First-principles data

Sc₂InGaN₄ (scandium indium gallium nitride) in #160, neutral vacancy on the Ga sublattice, 32-atom supercell, elemental reference states by DFT (PBEsol) (remark: doubtful) -> E_f 5.63 eV
intermetallic EuHg in #221, (110) facet, t_film = 10.7 Å by DFT (PBEsol) (remark: doubtful) -> D(E) averaged from about 0.2 eV below to about 0.2 eV above E_F 1.614 states/eV per atom
Ta₂Nb₄MoC₇ (tantalum niobium molybdenum carbide) in #166 by r2SCAN meta-GGA -> unit-cell edge length a 3.153 Å, lattice constant c 54.04 Å
AlB2-type zirconium diboride, Zn on the Zr site, 1 in every 8 substituted by mBEEF (remark: doubtful: it includes the strain energy of another functional's geometry) -> substitution energy 4.74 eV
Cd₃S₂Se in #186, (10-10) facet, t_film = 3.6 Å by HSE06 hybrid DFT -> calculated direct gap E_g,dir 2.792 eV
intermetallic Ta₈Ag in #139 by DFT (PBEsol) -> elastic stiffness constant C33 271.0 GPa, elastic stiffness constant C44 86.85 GPa, Voigt-Reuss-Hill Poisson ratio ν_VRH 0.354, polycrystalline longitudinal sound velocity 4.198 km s⁻¹, transverse wave speed c_T in a polycrystalline solid 1.993 km s⁻¹, Debye temperature from elastic constants 256.7 K
Ga₄AlN₄P in #44, neutral antisite N on the P sublattice, 50-atom supercell by r2SCAN meta-GGA -> D(E) averaged from about 0.4 eV below to about 0.4 eV above E_F 0.023 states/eV per atom
SrNa₂SeS in #12 by DFT-LDA (remark: doubtful: it includes the strain energy of another functional's geometry) -> formation enthalpy -1.53 eV per atom
intermetallic Y₂ZrRh₃ in #164 by PET-OMat-S (machine-learned potential) -> incompressibility 121 GPa
intermetallic AuCu₂Zn in #139, (100) facet, t_film = 3.8 Å by HSE06 hybrid DFT (remark: doubtful: the k-mesh, or the interpolation on it, may be too coarse) -> D(E) averaged from about 0.2 eV below to about 0.2 eV above E_F 0.369 states/eV per atom
intermetallic Nb₂Ru₃Ni₃Al₄ in #1 by DFT (PBEsol) (remark: doubtful: it relaxed to a cell whose proportions differ from the given one's by over 8%) -> D(E) averaged from about 0.4 eV below to about 0.4 eV above E_F 0.555 states/eV per atom
Ta2SnO6 in C2/m, (010) surface, 5.8 Å film by r2SCAN meta-GGA -> surface energy σ 0.86 J/m2
AgS₂ (silver sulfide) in #205 by DFT (PBEsol) -> D(E) averaged from about 0.4 eV below to about 0.4 eV above E_F 0.457 states/eV per atom
intermetallic Fe₂Pd₆Ag in #12, (001) facet, t_film = 7.6 Å by HSE06 hybrid DFT -> net magnetization 0.97 Bohr magnetons per atom
RbK₅P₂ (rubidium potassium phosphide) in #156 by OFR2 (remark: doubtful: the gap is so narrow that the bands may be inverted) -> effective mass of electrons 0.13 m0
KNaZnO2 in C2/c, Se substituting for O, 12.5% Se by DFT (PBEsol) -> calculated largest E_g near the Fermi energy 1.569 eV, calculated E_gap (HOMO-LUMO) 1.569 eV
NiZn2Al6 in P-62m, (10-10) surface, 11.9 Å film by DFT-LDA -> D(E) averaged from about 0.2 eV below to about 0.2 eV above E_F 0.336 states/eV per atom
K₃RbLi₄Te₄ (potassium rubidium lithium telluride) in #107 by r2SCAN meta-GGA -> Debye temperature from elastic constants 201.5 K
intermetallic Ca₄Pd₂Au in #166, (10-11) facet, t_film = 12.7 Å by DFT (PBEsol) -> D(E) averaged from about 0.2 eV below to about 0.2 eV above E_F 0.523 states/eV per atom
BaPt₂GeBi in #11, (100) facet, t_film = 19.1 Å by DFT (PBEsol) -> D(E) averaged from about 0.2 eV below to about 0.2 eV above E_F 0.498 states/eV per atom
PbSn₂Te₃ (lead tin telluride) in #71 by HSE06 hybrid DFT -> calculated direct gap E_g,dir 0.467 eV
Sc₂GeSe₄ in #141, Al on the Ge site, 1 in every 4 substituted by r2SCAN meta-GGA -> substitution energy -1.29 eV
ZrTiSe4, sheet by r2SCAN meta-GGA -> conduction band minimum below the vacuum level 5.43 eV
CuAsO2, sheet by HSE06 hybrid DFT -> calculated largest E_g near the Fermi energy 3.256 eV, calculated E_gap (HOMO-LUMO) 3.256 eV